Calculated properties

Bis(ethylcyclopentadienyl)ruthenium adsorbed on a full inhibitor layer of butylamine (bound by BuNH2 → C4H10N* + ½ H2; 6.1 per nm²) on bare Cu(111) (1.48 nm² cell, gas at 10 Pa) was studied in transition-state theory on optB88-vdW//r2SCAN+rVV10 (remark: not checked against measurements; with estimated vibrations), where its log₁₀ of the equilibrium fractional surface coverage of the undissociated molecule at 250 °C, reactions excluded equals -9.9.
Within transition-state theory on r2SCAN+rVV10, WF6 adsorbed on a full inhibitor layer of acetic acid (bound by AcOH + OH* → C2H3O2* + H2O; 3.4 per nm²), less one molecule per cell, on amorphous SiO$_{2}$ surface bearing 4.1 OH groups per nm² (1.45 nm² periodic slab, gas held at 10 Pa) (remark: not checked against measurements; one patch of a glass that a learned potential made; the slab has a lower form; with estimated vibrations) is found to have a log₁₀ of the equilibrium fractional surface coverage of the undissociated molecule at 400 °C, reactions excluded of -9.5.